Computed values

PdY5Te4 (I4/m, no. 87) / DFT-HSE06 / theoretical VBM–CBM gap: 0.00 eV
La8SiTe4S3 (R-3m, no. 166) / DFT-HSE06 / theoretical VBM–CBM gap: 0.00 eV
WCe4O10 (I4/m, no. 87) / DFT-HSE06 / theoretical VBM–CBM gap: 1.33 eV
RbLaTeBr2 (Cmcm) / DFT-HSE06 / theoretical VBM–CBM gap: 1.78 eV
C8H20Cl2N2O3Pt (P-1, no. 2) / DFT-HSE06 / theoretical VBM–CBM gap: 4.10 eV
OsEr4Br4 (C2/c, no. 15) / DFT-HSE06 (remark: 4f levels left out) / theoretical VBM–CBM gap: 1.33 eV
UMgTlCl6 (P-31c, no. 163) / DFT-HSE06 / theoretical VBM–CBM gap: 3.09 eV
In5ScSr4 (P4/mmm, no. 123) / DFT-r2SCAN / theoretical VBM–CBM gap: 0.00 eV
Gd(NO3)(OH)2 (P21) / DFT-HSE06 / theoretical VBM–CBM gap: 5.57 eV
Tm-124 (Cu4TmBa2O8) / DFT-HSE06 (remark: 4f levels left out) / theoretical VBM–CBM gap: 0.00 eV
Ba6Bi2Al12O27 (R3) / DFT-HSE06 / theoretical VBM–CBM gap: 4.72 eV
Cr(PO4)F (C2/c) / DFT-HSE06 / theoretical VBM–CBM gap: 1.34 eV
Sn2RhNiBa (I-4m2, no. 119) / DFT-r2SCAN / theoretical VBM–CBM gap: 0.00 eV
Y2CS (P63/mmc, no. 194) / DFT-HSE06 / theoretical VBM–CBM gap: 0.67 eV
ordered LiIn0.5Ga0.5Se2 (I-4, no. 82) / DFT-HSE06 / theoretical VBM–CBM gap: 2.89 eV
MoMnSr2O6 (C2/c, no. 15) / DFT-HSE06 / theoretical VBM–CBM gap: 1.56 eV
SrBr2·6H2O (P321, no. 150) / DFT-HSE06 / theoretical VBM–CBM gap: 5.47 eV
RbFr5H6 (C2/m, no. 12) / DFT-HSE06 / theoretical VBM–CBM gap: 2.87 eV
La10US16 (P-4) / DFT-r2SCAN / theoretical VBM–CBM gap: 0.00 eV
VNi2Te2Se (P21/m, no. 11) / DFT-HSE06 / theoretical VBM–CBM gap: 0.00 eV
C14H12CdO7 (Ima2, no. 46) / DFT-HSE06 / theoretical VBM–CBM gap: 4.28 eV
Sc3MnNa4Te8 (R-3m, no. 166) / DFT-HSE06 / theoretical VBM–CBM gap: 0.00 eV
VSb4O12 (P1) / DFT-HSE06 / theoretical VBM–CBM gap: 2.83 eV
MgAm2B2O6 (C2/m, no. 12) / DFT-r2SCAN / theoretical VBM–CBM gap: 0.49 eV